* silicon dangling bond back-bonded to three oxygen atoms near the interface of SiO2 with Si0.5Ge0.5(001) coherently strained to Si, 3.6 Å into the amorphous SiO2 from interface 2, total charge 0, reaction: Si-H + NH3 → Si-NH2 + H2: HISS (remark: one path at one site in one model; an end point may not be fully relaxed; the products have a lower arrangement; not checked against measurements) energy of the final state with respect to the neutral passivated site alone and a free NH3 molecule -0.09 eV
* Cl diffusion along the Σ5 (310)[001] symmetric tilt grain boundary in fcc Rh: r2SCAN meta-GGA (remark: this method missed its lab check) segregation energy referenced to the solute's lowest-energy site in bulk Rh (negative values favor segregation) -1.60 eV